formula & symmetry & method & remark & result \\
\hline
monoclinic Ba$_2$YPaO$_6$ & P2$_1$/c, No. 14 & r2SCAN & - & ΔE$_f$ -3.65 eV/atom \\
orthorhombic BaPdH & Cmcm, No. 63 & r2SCAN & - & theoretical E$_g$ 0.00 eV \\
BaZn2Cl6 & P-31m & r2SCAN+U, scaled to measurement & - & Mn²⁺ emission energy (r2SCAN+U) 1.90 eV \\
AuI & P42/ncm & r2SCAN+rVV10 & - & theoretical monolayer E$_g$,dir − E$_g$ 0.44 eV; isolated-layer ionization energy IE (work function if metallic) 5.01 eV; ΔE$_{vac}$ across an isolated layer 0.00 eV; theoretical band gap increase from bulk to freestanding monolayer 0.42 eV; 2D magnetization M$_{2D}$ of a freestanding layer 0 μB per nm² \\
20-µm-thick 2H-AlGaN$_2$ drift layer doped to 1.8 × 10¹⁶ cm⁻³ & - & Band-to-band tunnelling model with HSE06 gap and PBE momentum matrix elements & - & decimal logarithm of the current density due to tunnelling at breakdown -14.4 A/cm² \\
tetragonal Tb$_2$TiN$_2$S$_2$ & I4/mmm, No. 139 & r2SCAN & 4f levels left out & theoretical E$_g$ 0.62 eV \\
SnS, doped with 10^18.4 cm⁻³ Na, grown at 375 °C with anion share 1 & - & VASP (PBEsol) & an upper limit & base-10 logarithm of the compensating charge per cubic centimeter 12 \\
monoclinic Na$_2$ZnGeO$_4$ & Pc, No. 7 & HSE06 & - & theoretical direct band gap 4.62 eV \\
(112) tetragonal Ca$_5$Si$_3$ surface & I4/mcm, No. 140 & r2SCAN & - & E$_{surf}$ 0.78 J/m² \\
(011) B19 Mg$_{0.5}$Cd$_{0.5}$ surface & - & PBE & - & work function Φ 3.82 eV \\
cubic double perovskite barium magnesium tungstate & - & PET-OMat, on slabs that it relaxed and DFT didn't & - & Wulff-averaged surface energy from slabs optimized solely with a machine-learned force field 1.00 J/m²; percentage of total facet area on the dominant form of the equilibrium habit, from slabs relaxed by a machine-learned force field (MLFF) alone 67 %; flatness of the Wulff construction from ML-relaxed slabs without DFT relaxation 1; Wulff shape elongation (slabs relaxed with an MLIP only) 1; equilibrium morphology sphericity from slabs optimized solely with a machine learning force field 0.95 \\
monoclinic MoIrPd & P2/m, No. 10 & r2SCAN & - & ΔE$_f$ -0.21 eV/atom \\